Calculated properties

strontium magnesium iridium boride SrMg$_2$Ir$_2$B (P4/mmm, #123), Mössbauer signal from 193Ir nuclei by r2SCAN -> Mössbauer quadrupole splitting of iridium -4.35 mm/s, EFG V$_{zz}$ (Ir) -25.0 ×10²¹ V/m², EFG asymmetry (Ir) 0.91
CuAuSe$_3$S (P2$_1$/m, #11), Mössbauer signal from 197Au nuclei by r2SCAN -> Mössbauer quadrupole splitting of gold 2.74 mm/s, EFG V$_{zz}$ (Au) 25.7 ×10²¹ V/m², EFG asymmetry (Au) 0.21
lanthanum gold zinc germanide LaAu$_2$ZnGe (I$\bar{4}$m2, #119), Mössbauer signal from 197Au nuclei by r2SCAN -> Mössbauer quadrupole splitting of gold 1.24 mm/s, EFG V$_{zz}$ (Au) 11.6 ×10²¹ V/m², EFG asymmetry (Au) 0.17
Y$_3$Mg$_2$RuIr$_2$Zn (Amm2, #38), Mössbauer signal from 193Ir nuclei by r2SCAN -> Mössbauer quadrupole splitting of iridium 2.30 mm/s, EFG V$_{zz}$ (Ir) 14.0 ×10²¹ V/m², EFG asymmetry (Ir) 0.63
intermetallic Mg$_5$Au$_2$Zn (Pbam, #55), Mössbauer signal from 197Au nuclei by r2SCAN -> Mössbauer quadrupole splitting of gold -0.66 mm/s, EFG V$_{zz}$ (Au) -5.99 ×10²¹ V/m², EFG asymmetry (Au) 0.50
intermetallic Pd$_3$AuGa$_2$ (Ibam, #72), Mössbauer signal from 197Au nuclei by r2SCAN -> Mössbauer quadrupole splitting of gold 1.51 mm/s, EFG V$_{zz}$ (Au) 13.9 ×10²¹ V/m², EFG asymmetry (Au) 0.36
Rh2IrGe4 (C2/m), 193Ir Mössbauer spectrum by r2SCAN -> Mössbauer quadrupole splitting of iridium 3.43 mm/s, EFG V$_{zz}$ (Ir) 21.6 ×10²¹ V/m², EFG asymmetry (Ir) 0.43
gold fluoride AuF$_5$ (C2/c, #15), Mössbauer signal from 197Au nuclei by r2SCAN+rVV10 -> Mössbauer quadrupole splitting of gold 1.34 mm/s, EFG V$_{zz}$ (Au) 12.6 ×10²¹ V/m², EFG asymmetry (Au) 0.18